First-principles data

r²SCAN run on U2Os2Zn (Immm) finished: mean Bader atomic volume of uranium = 19.2 Å^3, mean Bader atomic volume of osmium = 20.9 Å^3, mean Bader atomic volume of zinc = 14.0 Å^3
r²SCAN run on Ru₃Y₂Si₅ (#72) finished: mean Bader atomic volume of yttrium = 14.3 Å^3, mean Bader atomic volume of ruthenium = 19.6 Å^3, mean Bader atomic volume of silicon = 14.9 Å^3
r²SCAN run on Sn₂Pt₂Ce (#129) finished: mean Bader atomic volume of cerium = 22.3 Å^3, mean Bader atomic volume of platinum = 25.4 Å^3, mean Bader atomic volume of tin = 19.7 Å^3
r²SCAN run on ScMn2B2 (I4/mmm) finished: mean Bader atomic volume of scandium = 9.6 Å^3, mean Bader atomic volume of manganese = 11.2 Å^3, mean Bader atomic volume of boron = 11.4 Å^3
r²SCAN run on Na2WO2F4 (Pbcn) finished: mean Bader atomic volume of sodium = 8.3 Å^3, mean Bader atomic volume of tungsten = 8.9 Å^3, mean Bader atomic volume of oxygen = 16.7 Å^3, mean Bader atomic volume of fluorine = 16.0 Å^3
r²SCAN+rVV10 run on Sr₆As₂PI₃ (#12) finished: mean Bader atomic volume of strontium = 21.0 Å^3, mean Bader atomic volume of arsenic = 46.4 Å^3, mean Bader atomic volume of phosphorus = 43.8 Å^3, mean Bader atomic volume of iodine = 52.5 Å^3
r²SCAN run on Sc6Cu2Ag (Immm) finished: mean Bader atomic volume of scandium = 15.8 Å^3, mean Bader atomic volume of copper = 26.0 Å^3, mean Bader atomic volume of silver = 37.6 Å^3
r²SCAN run on Rb2Al(IO3)6 (R-3) finished: mean Bader atomic volume of rubidium = 24.6 Å^3, mean Bader atomic volume of aluminum = 3.2 Å^3, mean Bader atomic volume of iodine = 16.0 Å^3, mean Bader atomic volume of oxygen = 15.2 Å^3
r²SCAN run on FrRb5F6 (C2/m) finished: mean Bader atomic volume of francium = 38.7 Å^3, mean Bader atomic volume of rubidium = 26.6 Å^3, mean Bader atomic volume of fluorine = 18.4 Å^3
r²SCAN run on AlPd₄MgSc₂ (#123) finished: mean Bader atomic volume of scandium = 10.2 Å^3, mean Bader atomic volume of magnesium = 5.7 Å^3, mean Bader atomic volume of palladium = 23.8 Å^3, mean Bader atomic volume of aluminum = 9.8 Å^3
r²SCAN+rVV10 run on C10H10N12NiO2 (P21/c) finished: mean Bader atomic volume of nickel = 9.0 Å^3, mean Bader atomic volume of carbon = 8.8 Å^3, mean Bader atomic volume of oxygen = 17.3 Å^3, mean Bader atomic volume of nitrogen = 13.4 Å^3, mean Bader atomic volume of hydrogen = 4.2 Å^3
r²SCAN run on La2Ni3AuGe4 (P-4m2) finished: mean Bader atomic volume of lanthanum = 20.7 Å^3, mean Bader atomic volume of nickel = 14.7 Å^3, mean Bader atomic volume of gold = 21.9 Å^3, mean Bader atomic volume of germanium = 17.9 Å^3
r²SCAN run on Co₂₁Nd₅B₄ (#191) finished: mean Bader atomic volume of neodymium = 17.5 Å^3, mean Bader atomic volume of cobalt = 12.9 Å^3, mean Bader atomic volume of boron = 8.4 Å^3
r²SCAN run on ZnTiZr₂C (#123) finished: mean Bader atomic volume of zirconium = 15.9 Å^3, mean Bader atomic volume of titanium = 12.7 Å^3, mean Bader atomic volume of zinc = 25.6 Å^3, mean Bader atomic volume of carbon = 14.8 Å^3
r²SCAN+U run on CaMnTiP₃O₁₂ (#9) finished: mean Bader atomic volume of calcium = 13.2 Å^3, mean Bader atomic volume of manganese = 7.6 Å^3, mean Bader atomic volume of titanium = 6.9 Å^3, mean Bader atomic volume of phosphorus = 2.8 Å^3, mean Bader atomic volume of oxygen = 15.9 Å^3
r²SCAN run on Au₃Ag₂Cu₃ (#71) finished: mean Bader atomic volume of copper = 11.5 Å^3, mean Bader atomic volume of silver = 15.8 Å^3, mean Bader atomic volume of gold = 18.6 Å^3
r²SCAN run on Sr3Mg2Sn9 (Immm) finished: mean Bader atomic volume of strontium = 21.5 Å^3, mean Bader atomic volume of magnesium = 8.5 Å^3, mean Bader atomic volume of tin = 36.5 Å^3
r²SCAN+U+rVV10 run on Cu₂GeF₈ (#12) finished: mean Bader atomic volume of copper = 9.4 Å^3, mean Bader atomic volume of germanium = 5.4 Å^3, mean Bader atomic volume of fluorine = 12.8 Å^3
r²SCAN+rVV10 run on CaIn2SnCl6 (R3) finished: mean Bader atomic volume of calcium = 13.4 Å^3, mean Bader atomic volume of indium = 32.5 Å^3, mean Bader atomic volume of tin = 23.2 Å^3, mean Bader atomic volume of chlorine = 32.1 Å^3
r²SCAN run on RbBiS₄C₄N₄ (#18) finished: mean Bader atomic volume of rubidium = 29.5 Å^3, mean Bader atomic volume of bismuth = 20.1 Å^3, mean Bader atomic volume of carbon = 10.8 Å^3, mean Bader atomic volume of nitrogen = 18.7 Å^3, mean Bader atomic volume of sulfur = 30.0 Å^3
r²SCAN run on Ga₂Pd₆P (#189) finished: mean Bader atomic volume of palladium = 15.9 Å^3, mean Bader atomic volume of gallium = 11.8 Å^3, mean Bader atomic volume of phosphorus = 12.0 Å^3
r²SCAN run on Sn₂Cd₂BaNa₂ (#166) finished: mean Bader atomic volume of sodium = 11.1 Å^3, mean Bader atomic volume of barium = 30.6 Å^3, mean Bader atomic volume of cadmium = 32.9 Å^3, mean Bader atomic volume of tin = 45.9 Å^3
r²SCAN run on HfTiNb4 (P-1) finished: mean Bader atomic volume of hafnium = 17.6 Å^3, mean Bader atomic volume of titanium = 13.1 Å^3, mean Bader atomic volume of niobium = 20.2 Å^3
r²SCAN+U run on Mn5Sn(PO4)6 (P1) finished: mean Bader atomic volume of manganese = 9.0 Å^3, mean Bader atomic volume of tin = 9.6 Å^3, mean Bader atomic volume of phosphorus = 2.8 Å^3, mean Bader atomic volume of oxygen = 15.3 Å^3
r²SCAN run on Ca3Fe4Si4 (I-43m) finished: mean Bader atomic volume of calcium = 13.9 Å^3, mean Bader atomic volume of iron = 14.3 Å^3, mean Bader atomic volume of silicon = 24.5 Å^3
r²SCAN run on Ga2GeO4F2 (Pnma) finished: mean Bader atomic volume of gallium = 6.6 Å^3, mean Bader atomic volume of germanium = 7.8 Å^3, mean Bader atomic volume of oxygen = 13.0 Å^3, mean Bader atomic volume of fluorine = 12.6 Å^3
r²SCAN run on Zr2V6Sb9 (P4/nmm) finished: mean Bader atomic volume of zirconium = 15.7 Å^3, mean Bader atomic volume of vanadium = 12.4 Å^3, mean Bader atomic volume of antimony = 27.5 Å^3
r²SCAN run on Ni₂YSrAs₂ (#164) finished: mean Bader atomic volume of strontium = 18.8 Å^3, mean Bader atomic volume of yttrium = 14.9 Å^3, mean Bader atomic volume of nickel = 17.1 Å^3, mean Bader atomic volume of arsenic = 25.4 Å^3
r²SCAN run on SnGaAu₄ (#12) finished: mean Bader atomic volume of gold = 20.6 Å^3, mean Bader atomic volume of gallium = 13.4 Å^3, mean Bader atomic volume of tin = 17.8 Å^3
r²SCAN+rVV10 run on Ac2C2I (C2/c) finished: mean Bader atomic volume of actinium = 26.8 Å^3, mean Bader atomic volume of carbon = 16.4 Å^3, mean Bader atomic volume of iodine = 43.7 Å^3
r²SCAN run on ZnBa₃Sb₂O₉ (#164) finished: mean Bader atomic volume of barium = 21.3 Å^3, mean Bader atomic volume of zinc = 8.7 Å^3, mean Bader atomic volume of antimony = 8.9 Å^3, mean Bader atomic volume of oxygen = 12.8 Å^3
r²SCAN run on Y8Ge3PS4 (R-3m) finished: mean Bader atomic volume of yttrium = 15.6 Å^3, mean Bader atomic volume of germanium = 33.1 Å^3, mean Bader atomic volume of phosphorus = 31.1 Å^3, mean Bader atomic volume of sulfur = 29.2 Å^3